W6CoPtNi4 in Amm2, (100) in-plane biaxial strain of -3%; hybrid DFT (HSE06); average volume per atom: 13 Å^3/atom
Sr2YO3 in P-3m1, P3m1 order with 17% unlike pairs; DFT (r2SCAN); average volume per atom: 16 Å^3/atom
Li2SiTe3 in Imm2; vdW-DF-C09; average volume per atom: 29 Å^3/atom
ordered TaAs0.5P0.5 in Imm2, ordered Imm2 structure with 17% unlike-atom pairs; DFT (r2SCAN); average volume per atom: 17 Å^3/atom
Ta2V4FeIr in Pm, -0.5% uniaxial strain along [010]; PET-OMat-S (machine-learned potential); average volume per atom: 14 Å^3/atom
Cu8Ga in I4/mmm; DFT (PBEsol); average volume per atom: 12 Å^3/atom
SrAg2S2 in I41/amd, uniaxial [100] strain of +1.5%; DFT (r2SCAN); average volume per atom: 24 Å^3/atom
Cr3NiN in P-4m2; SevenNet-l3i5 (machine-learned potential) (remark: doubtful); average volume per atom: 11 Å^3/atom
UFeAl in P-62m; DFT (PBEsol); average volume per atom: 16 Å^3/atom
WRh2Co in Ama2; PET-OMat-S (machine-learned potential); average volume per atom: 14 Å^3/atom
LaNiO2 in P4/mmm, under 5 GPa; OFR2; average volume per atom: 12 Å^3/atom
Ag2MgGeSe3Te in Cm; DFT (PBEsol); average volume per atom: 27 Å^3/atom